DFT results

Calculations on TiSSe (space group P3m1) with optB88-vdW yield a formation energy per atom of -1.3 eV/atom.

With PBE+U, we obtain for orthorhombic CrLiCO4 (space group Pnma, No. 62) a formation energy per atom of -2.2 eV/atom.

Calculations on monoclinic Cd2Mg5O7 (space group C2/m, No. 12) with r²SCAN yield a formation energy per atom of -2.4 eV/atom.

With RPBE, we obtain for monoclinic Al2Ga6NP7 (space group Pm, No. 6) (remark: doubtful: it includes the strain energy of another functional's geometry) a formation energy per atom of -0.4 eV/atom.

Calculations on cubic AlN (space group F-43m, No. 216) with GGA-PBEsol yield a formation energy per atom of -1.4 eV/atom. As measured, AlN (hexagonal, P63mc) has a formation enthalpy of -318 kJ/mol, or -1.648 eV/atom (298 K).

Calculations on rhombohedral PtFe2 (space group R32, No. 155) with MACE-MPA-0 (machine-learned potential) yield a formation energy per atom of -0.1 eV/atom.

Calculations on YGa2AlN4 (space group Pm) with LDA yield a formation energy per atom of -1.1 eV/atom.

Calculations on InAgO (space group Cmme) with LDA yield a formation energy per atom of -0.4 eV/atom.

With MACE-MPA-0 (machine-learned potential), we obtain for rhombohedral AlLuGa2O6 (space group R3, No. 146) a formation energy per atom of -2.7 eV/atom.

Calculations on TlMnLaMoO6 (space group F-43m) with GGA-PBE yield a formation energy per atom of -1.9 eV/atom.

With GGA-PBE, we obtain for hexagonal GaInAg2O4 (space group P-6m2, No. 187) a formation energy per atom of -1.1 eV/atom.

Calculations on tetragonal Sn2CaBaO6 (space group P4/mmm, No. 123) with GGA-PBEsol yield a formation energy per atom of -2.3 eV/atom.

Calculations on cubic TiCoLu2O6 (space group Fm-3m, No. 225) with GGA-PBEsol yield a formation energy per atom of -2.5 eV/atom.

Calculations on monoclinic GaInS3 (space group C2/m, No. 12) with r²SCAN yield a formation energy per atom of -0.7 eV/atom.

Calculations on VAsF (space group Cmmm) with GGA-PBEsol (remark: not the ground state) yield a formation energy per atom of -1.1 eV/atom.

Calculations on tetragonal AgAs2 (space group I4/mmm, No. 139) with r²SCAN (remark: doubtful: it includes the strain energy of another functional's geometry) yield a formation energy per atom of 0.3 eV/atom.